Q: What does r2SCAN meta-GGA give for C15 LuRh₂ [Fd3̄m]?
A: The modulus of rigidity (G) is 74 GPa and the Young's modulus of elasticity is 196 GPa.

Q: What does r2SCAN meta-GGA give for Cu6 S1 Se3 [Cmm2]?
A: The D_calc is 6.43 g/cm^3, the formation energy with respect to competing phases is 3 meV/atom, the cohesive energy of the solid is 3.60 eV per atom and the Fermi-level density of states is 0.77 per eV per atom.

Q: What does r²SCAN+U give for the (021) surface of Mg3MnO4 [Cmmm]?
A: The VBM depth below vacuum is 3.77 eV.

Q: What does r²SCAN+rVV10 give for Ag2 Se1 Sn1 Te2 [Cmc2₁] (remark: another defect is cheaper)?
A: The lowest formation energy of an AB + BA antisite defect pair is 0.85 eV.

Task: estimate the r2SCAN meta-GGA result for PtIn intermetallic [P2₁3].
Answer: D_calc 14.32 g/cm^3, cohesive energy of the solid 4.57 eV per atom and Fermi-level density of states 0.277 per eV per atom

Task: estimate the r2SCAN meta-GGA result for the yttrium magnesium silicide Y₄Mg₃Si₂ [P2/m].
Answer: bulk modulus K 52 GPa

Task: estimate the r²SCAN+rVV10 result for the (001) face of hafnium ruthenium telluride HfRuTe₄ [Pnma].
Answer: γ_surf 0.67 J/m²

Q: What does r2SCAN meta-GGA give for PtZn3 [Pm-3n]?
A: The formation energy per atom is -0.43 eV per atom.

Task: estimate the r²SCAN+rVV10 result for Se1 Si4 [Cmcm].
Answer: D_calc 2.93 g/cm^3 and cohesive energy of the solid 4.50 eV per atom

Q: What does r2SCAN meta-GGA give for As1 O5 V1 [Pnma]?
A: The magnetic moment per atom is 0.00 μB/atom.

Q: What does r2SCAN meta-GGA give for fluorite-type PtGa2 [Fm-3m]?
A: The formation energy per atom is -0.63 eV per atom.

Q: What does r2SCAN meta-GGA give for B2 C4 Cs1 N1 [Amm2]?
A: The formation energy per atom is -0.44 eV per atom.